Simulation summary

Q: What does DFT (PBE) give for Pb8S2Se3Te3 [Pm]?
A: The mass density is 6.314 g/cm3, the nearest-neighbor distance averaged over all atoms is 2.943 Å, the unit-cell parameter a is 10.32 Å, the cell length b is 4.653 Å, the c-axis lattice parameter is 12.83 Å and the lattice parameter β (conventional cell) is 90.22 °.

Task: estimate the rigid-ion Morse (force field) result for ordered Sn0.25Si0.75O2 [C2].
Answer: softest optical mode frequency at q = 0 (negative if unstable) 87.43 cm⁻¹

Task: estimate the DFT (PBE) result for SiO2 [Imma] ((100) plane strained biaxially by +0.8%) (remark: doubtful).
Answer: directionally averaged hole effective mass (harmonic mean) 1.880 m₀

Task: estimate the DFT (PBE) result for ZrNbMo2N4 [P2/m] (+1.5% biaxial strain in the (001) plane).
Answer: density of states within about 0.2 eV of the Fermi energy 0.343 states/eV per atom